First-principles data

Pd3Cu (I4/mmm, no. 139) was studied in r2SCAN meta-GGA, where its mean Bader charge on palladium atoms equals -0.10 e and its mean Bader charge on copper atoms equals 0.29 e.
Within r2SCAN meta-GGA, ScAm2TaO6 (P21/c) is found to have an electron effective mass m* of 0.87 m_0.
Within r2SCAN meta-GGA, Fr2ZnF4 (I4/mmm) is found to have an energy separation between the two highest valence bands of 0.16 eV.
Ba3MgNp2O9 (P-3m1, no. 164) was studied in r2SCAN meta-GGA, where its m_e* in the ab plane equals 3.7 m_0 and its electron effective mass along c equals 30 m_0.